Calculated properties

With a mean-field microkinetic model on r²SCAN+rVV10//rev-vdW-DF2 (worse than guessing on published processes), we obtain for the RuH2(PF3)4/(CH3)3CNH2 thermal ALD process for Ru on Ru(0001) (doses: 10 Pa for 2 s then 100 Pa for 10 s, with 5 s purges) (remark: this model missed its lab check; no growth of Ru, with solid C favoured; that may be false, as this functional puts deposition too far uphill; the precursor alone deposits more if its residues can form a compound) a net Ru growth per cycle (300 °C) of 0.00 atoms/nm² and a net Ru growth per cycle (400 °C) of 0.00 atoms/nm².